Rh(CO)2_ad on the RhAl(110) facet terminated by both Al and Rh in the presence of 11.9 preadsorbed aluminum atoms per nm², A = 1.01 nm² / rev-vdW-DF2 / shortest bond from adsorbate Rh to surface Al: 2.49 Å / Rh-C bond length within the adsorbate: 1.93 Å / C-O bond length within the adsorbate: 1.15 Å